First-principles data

* Pu1 Rh2 Si2 [I4/mmm, No. 139]: rVV10 (remark: not the ground state) density of states within about 0.2 eV of the Fermi level 1.187 states/eV per atom, spin polarisation near the Fermi level 63.01 %, largest spin moment on one atom 5.007 μB
* Al2 In1 Ni4 Y1 [R-3m, No. 166]: MACE-MPA-0 (machine-learned potential) (remark: without LO-TO splitting) highest zone-center phonon frequency 321 cm-1
* Co3 Fe8 Mn1 Pd4 [P4mm, No. 99]: PET-OMat-S (machine-learned potential) formation energy 0.0 eV/atom
* Co1 Cr1 Mn2 [Fm-3m, No. 225], ε_biax = +2.4% in the (110) plane, all other strains zero: DFT-PBEsol (remark: doubtful) mean distance to the nearest neighbour 2.457 Å, shortest distance from Mn to its first shell of neighbours 2.456 Å, longest distance from Mn to its first shell of neighbours 2.500 Å
* AgZrP2 [P4/nmm]: DFT-r2SCAN calculated band gap 0.0 eV
* Mo2 Na2 O7 [P-1, No. 2]: DFT-PBEsol lowest optical phonon at the zone centre (negative if imaginary) 39.08 cm⁻¹, mean electronic relative permittivity 3.433, long-wavelength refractive index (mean over directions) 1.853
* InSiP [R3m]: DFT-r2SCAN bulk modulus 74 GPa
* Sr2Se3 [P-1]: rMS-RPBEl (remark: doubtful) hole mass (harmonic mean over directions) 0.893 m_e